First-principles data

Calculations on solid RhF6 (molecular crystal, space group Pnma, 4 formula units per primitive cell, hypothetical packing copied from the Ir analogue) with rev-vdW-DF2 (remark: this method missed its lab check on differences between like compounds; probably too high, as the crystal has no thermal expansion or disorder) yield a solid-to-vapor entropy change at 1 bar and 298 K of 147 J/(mol K). With rev-vdW-DF2, we obtain for solid W(C5H12N2S)(CO)5 (C5H12N2S has SMILES CN(C)C(=S)N(C)C) (molecular crystal, space group P21/c, 4 formula units per primitive cell) (remark: this method missed its lab check on differences between like compounds; probably too high, as the crystal has no thermal expansion or disorder) a solid-to-vapor entropy change at 1 bar and 298 K of 258 J/(mol K). With rev-vdW-DF2, we obtain for the sublimation reaction 2 AlCl3(s) → Al2Cl6(g) (C2/m, layered, Z(primitive) = 2) (remark: this method missed its lab check on differences between like compounds; probably too high, as the crystal has no thermal expansion or disorder) a solid-to-vapor entropy change at 1 bar and 298 K of 257 J/(mol K). Calculations on solid Ge2H6S (SMILES [GeH3][S][GeH3]) (molecular crystal, space group Pbcn, 8 formula units per primitive cell, hypothetical packing copied from the Si analogue) with rev-vdW-DF2 (remark: this method missed its lab check on differences between like compounds; probably too high, as the crystal has no thermal expansion or disorder) yield a solid-to-vapor entropy change at 1 bar and 298 K of 178 J/(mol K). Calculations on the sublimation reaction 2 WOCl4(s) → W2Cl8O2(g) (chain structure, space group I4, 1 formula unit per primitive cell) with rev-vdW-DF2 (remark: this method missed its lab check on differences between like compounds; probably too high, as the crystal has no thermal expansion or disorder) yield a solid-to-vapor entropy change at 1 bar and 298 K of 286 J/(mol K). With rev-vdW-DF2, we obtain for solid Gd(iPr-guan)3 (molecular crystal, space group P-1, Z = 2 in the primitive cell) (remark: this method missed its lab check on differences between like compounds; probably too high, as the crystal has no thermal expansion or disorder) a solid-to-vapor entropy change at 1 bar and 298 K of 262 J/(mol K). With rev-vdW-DF2, we obtain for the solid phase of IrF6 (Pnma molecular crystal, 4 f.u. per primitive cell) (remark: this method missed its lab check on differences between like compounds; probably too high, as the crystal has no thermal expansion or disorder) a solid-to-vapor entropy change at 1 bar and 298 K of 149 J/(mol K). Calculations on solid lead 2,4-pentanedionate (Pb(C5H7O2)2) (molecular crystal, space group P21/c, Z = 4 in the primitive cell) with rev-vdW-DF2 (remark: this method missed its lab check on differences between like compounds; probably too high, as the crystal has no thermal expansion or disorder) yield a solid-to-vapor entropy change at 1 bar and 298 K of 239 J/(mol K). Calculations on solid C3H6F5NOSi (SMILES C[N+]1(C)O[Si-]1(F)(F)C(F)(F)F) (Pnma molecular crystal, 4 f.u. per primitive cell) with rev-vdW-DF2 (remark: this method missed its lab check on differences between like compounds; probably too high, as the crystal has no thermal expansion or disorder) yield a solid-to-vapor entropy change at 1 bar and 298 K of 183 J/(mol K). Calculations on solid In(C4H10NO)(Me)2 (C4H10NO has SMILES CNCCC[O-]) (molecular crystal, space group P21, 2 formula units per primitive cell, hypothetical packing copied from the Ga analogue) with rev-vdW-DF2 (remark: this method missed its lab check on differences between like compounds; probably too high, as the crystal has no thermal expansion or disorder; the real compound may be bridged, and far less volatile; a very soft mode may overstate the entropy and pressure) yield a solid-to-vapor entropy change at 1 bar and 298 K of 224 J/(mol K). Calculations on solid Mo(C8H10)(CO)3 (C8H10 has SMILES Cc1cccc(C)c1) (molecular solid in P21/m, primitive cell of 2 formula units, assumed to pack like the corresponding chromium compound) with rev-vdW-DF2 (remark: this method missed its lab check on differences between like compounds; probably too high, as the crystal has no thermal expansion or disorder) yield a solid-to-vapor entropy change at 1 bar and 298 K of 209 J/(mol K). With rev-vdW-DF2, we obtain for solid Zn(tmeda)(C8H4F3O2S)2 (C8H4F3O2S has SMILES O=C(C=C([O-])C(F)(F)F)c1cccs1) (molecular crystal, space group P21/c, Z = 4 in the primitive cell) (remark: this method missed its lab check on differences between like compounds; probably too high, as the crystal has no thermal expansion or disorder; a very soft mode may overstate the entropy and pressure) a solid-to-vapor entropy change at 1 bar and 298 K of 274 J/(mol K). With rev-vdW-DF2, we obtain for solid Zr(C7H7)(C5H5) (C7H7 has SMILES C1=CC=C[CH-]C=C1) (molecular crystal, space group Pnma, 4 formula units per primitive cell) (remark: this method missed its lab check on differences between like compounds; probably too high, as the crystal has no thermal expansion or disorder; a very soft mode may overstate the entropy and pressure) a solid-to-vapor entropy change at 1 bar and 298 K of 194 J/(mol K).